Calculations on ReNpB4 (No. 65) (no spin) with DFT (r2SCAN) yield a formation energy per atom of -0.4 eV/atom.
Calculations on AlCu4K4F15 (No. 11) with DFT (r2SCAN) yield a formation energy per atom of -2.6 eV/atom.
With r2SCAN+U, we obtain for Cr2Li3O5 (No. 1) a formation energy per atom of -2.3 eV/atom.
With r2SCANh, we obtain for TiSrLi2O4 (No. 107) a formation energy per atom of -2.8 eV/atom.
With DFT (PBE), we obtain for IrTi3 (No. 221) a formation energy per atom of -0.4 eV/atom.
Calculations on alpha-quartz-type iron(III) phosphate with DFT (r2SCAN) yield a formation energy per atom of -2.1 eV/atom. In experiments on FePO4 (P3121), the formation enthalpy is -1267 kJ/mol (α, 298 K).
With DFT (PBE), we obtain for BaCrF6 (R-3m) a formation energy per atom of -3.1 eV/atom.
With r2SCAN+rVV10, we obtain for CsIn3As2Se2 (I-4m2) a formation energy per atom of -0.7 eV/atom.
With DFT (PBE), we obtain for ordered Na2.5Li0.5As (No. 187) a formation energy per atom of -0.5 eV/atom.
With DFT (r2SCAN), we obtain for SrGeOS2 (No. 19) a formation energy per atom of -1.7 eV/atom.
Calculations on Ca3WO6 (P21/c) with DFT (r2SCAN) yield a formation energy per atom of -3.1 eV/atom. In the lab, it shows a formation enthalpy of -2930.5 kJ/mol (298 K).
With r2SCAN+rVV10, we obtain for Ba2Pt3 (P63/mmc) a formation energy per atom of -0.8 eV/atom.
Calculations on GaPtSc (No. 62) with DFT (PBE) yield a formation energy per atom of -1.1 eV/atom.
Calculations on CdClF (No. 198) with DFT (r2SCAN) yield a formation energy per atom of -1.9 eV/atom.
Calculations on Cs4Fe3O12 (No. 2) with r2SCAN+U yield a formation energy per atom of -1.3 eV/atom.
Calculations on YLuCl6 (No. 38) with r2SCAN+rVV10 yield a formation energy per atom of -2.6 eV/atom.
With DFT (r2SCAN), we obtain for SnOs2Ta7 (No. 166) a formation energy per atom of -0.2 eV/atom.
With r2SCAN+rVV10, we obtain for Tl3AlF6 (thallium hexafluoroaluminate) (No. 148) a formation energy per atom of -2.7 eV/atom.
Calculations on As4O9F2 (No. 87) with r2SCAN+rVV10 yield a formation energy per atom of -1.4 eV/atom.
With DFT (PBE), we obtain for EuGd2O4 (Cmcm) a formation energy per atom of -3.2 eV/atom.
Calculations on TaTlB2O6 (No. 31) with DFT (r2SCAN) yield a formation energy per atom of -2.6 eV/atom.
With DFT (r2SCAN), we obtain for PbLi2O2 (No. 31) (no spin) a formation energy per atom of -1.7 eV/atom.
With r2SCAN+U, we obtain for FeBaF6 (No. 12) a formation energy per atom of -3.0 eV/atom.
With r2SCAN+U, we obtain for MgV3O4 (C2/m) a formation energy per atom of -2.4 eV/atom.